Simulation summary

* Mg2Pd [Fd-3m], r2SCAN structure: r²SCAN ρ₀λ product (constant mean free path approximation) 16.6 ×10⁻¹⁶ Ω m²
* Lu2Ni2In [Cmmm, no. 65], with b the longer of the a and b axes: GGA-PBEsol (remark: not checked against measurements) (ρ₀λ)_a, constant mean free path 9.53 ×10⁻¹⁶ Ω m², ρ₀λ product along b (constant mean free path approximation) 27.3 ×10⁻¹⁶ Ω m², ρ₀λ product along c (constant mean free path approximation) 11.4 ×10⁻¹⁶ Ω m², product of bulk resistivity and electron mean free path, averaged over current directions, with constant mean free path 13.1 ×10⁻¹⁶ Ω m²